Within r²SCAN, Ag48In15P [P-6m2] is found to have a calculated bandgap of 0.0 eV.